Simulation summary

| compound | space group | system | functional | remark | valence band maximum below the vacuum level [eV] |
|---|---|---|---|---|---|
| gadolinium oxychloride | P4/nmm | (100) face, film 7.8 angstroms in thickness | HSE03 | - | 6.7 |
| Ga2Si2O7 | P2_1/c | (010) face, film 9.4 angstroms in thickness | DFT-HSE06 | - | 8.9 |
| ordered WSe0.5Te1.5 | Pmc2_1 | 2D sheet, 3-layer | DFT-HSE06 | doubtful | 4.4 |
| Pd2ZrO6 | P-31m | (11-20) face, film 7.6 angstroms in thickness | DFT-r2SCAN | - | 6.7 |
| RhRb2F6 | P-3m1 | (11-20) face, film 8.8 angstroms in thickness | DFT-r2SCAN | - | 6.3 |
| Zr3Se4Te2 | - | 2D sheet | TASK | - | 5.3 |
| GaZnAgTe3 | Cm | (010) face, film 6.5 angstroms in thickness | AM05 | - | 5.0 |
| PdCs2I2Cl4 | I4/mmm | (100) face, film 16.1 angstroms in thickness | DFT-PBEsol | - | 6.3 |
| Cs2PtF6 | Fm-3m | (110) surface, 9.5 Å film | PBE0@PBE | - | 8.5 |
| BaLi2As2 | I4/mmm | (100) face, film 6.7 angstroms in thickness | TM | - | 2.8 |
| ordered MgSe0.5Te0.5 | P3m1 | (11-20) face, film 13.2 angstroms in thickness | DFT-r2SCAN | - | 6.1 |
| perovskite zinc metagermanate | Pnma | (100) face, film 7.6 angstroms in thickness | DFT-HSE06 | - | 7.6 |